DFT results

[HSEsol] La5Y3Bi4As2Te2 [Cm]: electronic density of states near the Fermi level (within about 0.4 eV) = 0.285 states/eV per atom
[r2SCAN] KCdAs [P4/nmm, No. 129], (100) slab, slab thickness = 4.5 Å: electron affinity (EA) = 1.8 eV
[r2SCAN] InAl7As8 [Pmm2], Zn substituting for In, 1 in 4: a-axis length = 4.022 Å, unit-cell edge length b = 8.082 Å, cell parameter along the c axis = 11.49 Å, doped-site bond distance d_avg, averaged over the 4 nearest neighbours = 2.451 Å, volume change per atom = -0.752 %
[r2SCAN] Ba2Zn4AlSn3 [C222], Cu substituting for Zn (site 2 of 3), 1 in 12: substitutional energy = 0.3 eV
[HSE06] Zr4CoCu3 [Pmm2, No. 25], neutral Zr-on-Co antisite defect, 32-atom supercell, referenced to the pure elements (remark: doubtful: it includes the strain energy of another functional's geometry): formation energy = 1.4 eV
[PBEsol] BaH2At [Cm, No. 8], neutral At self-interstitial, 32-atom supercell (remark: doubtful: the cell, or its vacuum, may be too small for this result): calculated largest spacing between adjacent energy levels near the Fermi level = 1.506 eV, calculated energy separation between the highest filled and lowest empty states = 0.000 eV
[r2SCAN] SnGe4Si [Cm]: a-axis length = 13.55 Å, unit-cell edge length b = 4.080 Å, cell parameter along the c axis = 5.790 Å, density ρ = 5.014 g cm⁻³, mean distance to the closest neighbouring atom = 2.462 Å, angle between the a and c axes of the conventional cell = 115.2 °
[r2SCAN+SOC] ScHfPd4Ga2 [P-6m2, No. 187], Zr-on-Hf substitution, 1 in every 4 substituted: electronic density of states near the Fermi level (within about 0.4 eV) = 0.517 states/eV per atom
[r2SCAN+D3(BJ)] HfPt2Se3Te3 [Cm, No. 8], nanosheet, 2-layer-thick film: IP = 4.8 eV
[LAK] Tl3AgH4 [Imm2, No. 44]: onset energy of strong light absorption (abs. coeff. 10/μm) = 1.943 eV, reflectivity at 589 nm = 41.88 %, n(589 nm) = 4.395, k (589 nm) = 1.068, n(193 nm) = 1.290, k (193 nm) = 1.693
[LDA] AuAgIn [I4mm], (110) surface, 6.7 Å film: calculated band gap = 0.0 eV
[HSE06] Ge5Si [P21, No. 4]: ΔE_f = 0.2 eV/atom
[r2SCAN] KCuTe [P-6m2, No. 187], (11-20) slab, slab thickness = 19.7 Å: calculated lowest direct bandgap = 1.315 eV
[r2SCAN] FePd2Ni6 [C2/m, No. 12], (010) slab, slab thickness = 3.6 Å: magnetic moment per atom = 0.9 μB per atom
[LDA] TaRh2Al [I4/mmm] (remark: doubtful: it includes the strain energy of another functional's geometry): ΔE_f = -0.7 eV/atom
[PBEsol] RuCoNi2 [R-3m, No. 166], (11-20) slab, slab thickness = 7.6 Å: electronic density of states near the Fermi level (within about 0.2 eV) = 1.556 states/eV per atom, spin polarization around the Fermi energy = -37.09 %, maximum atom-resolved spin moment = 1.927 μ_B
[PBEsol] Au3Ag3Al2 [P-62m, No. 189], (10-10) slab, slab thickness = 18.8 Å: WF = 4.7 eV
[PBEsol] Cu2Pd3O8 [Imm2, No. 44]: mean Pd–neighbor distance (4 nearest neighbors) = 2.040 Å
[PBEsol] Y2Pt4CuGe3 [P-4m2, No. 115], neutral Pt self-interstitial, 30-atom supercell: electronic density of states near the Fermi level (within about 0.4 eV) = 0.430 states/eV per atom
[LDA] B3AlNAs3 [Amm2]: calculated band gap = 0.0 eV
[r2SCAN] In2Al2BAs5 [R3m, No. 160]: a-axis length = 4.024 Å, cell parameter along the c axis = 49.87 Å, density ρ = 4.767 g cm⁻³, mean distance to the closest neighbouring atom = 2.404 Å, shortest interatomic distance = 2.076 Å
[r2SCAN] K2Cu3Ge5O14 [P-1]: ΔE_f = -1.6 eV/atom
[PBEsol] rhombohedral LaGaO3, neutral Ga-site vacancy, 30-atom supercell, referenced to the pure elements: formation energy = 8.9 eV
[r2SCAN] PbTi2O5 [Pmmn, No. 59], (100) slab, slab thickness = 3.7 Å: IP = 6.4 eV
[r2SCAN+D3(BJ)] Pt2SSe3 [P3m1] (remark: doubtful: the average over energy may be far from the value at the Fermi level itself, and can even change the other way): electronic density of states near the Fermi level (within about 0.4 eV) = 0.164 states/eV per atom
[MACE-MPA-0 (machine-learned potential)] RuIr2NiAl4 [P4mm, No. 99] (remark: without LO-TO splitting): highest-frequency Γ mode without LO–TO splitting = 389 cm-1
[HSE12] AlP3 [R-3m, No. 166], (0001) slab, slab thickness = 9.1 Å: calculated lowest direct bandgap = 1.346 eV
[HSE06+D3] Sn2PtS4Se2 [Cm], sheet, 1 layer (remark: doubtful): IP = 6.5 eV
[AM05] FeMn2Pd2Ni3 [P2/m, No. 10] (remark: not the ground state; doubtful: it includes the strain energy of another functional's geometry): ΔE_f = 0.1 eV/atom
[HSE06+D3(BJ)] ordered WS1.5Te0.5 [C2/m, No. 12], nanosheet, 2-layer-thick film: calculated lowest direct bandgap = 2.010 eV, directional harmonic mean hole mass ⟨1/m_h*⟩⁻¹ = 0.679 m₀
[r2SCAN+rVV10] Cu4CoSnSiS7 [P1, No. 1] (remark: not the ground state): electron band mass = 1.66 m₀
[r2SCAN] SnGeCSi5 [P222]: v_t (polycrystal) = 4.068 km s⁻¹, Debye temperature (elastic) = 503.0 K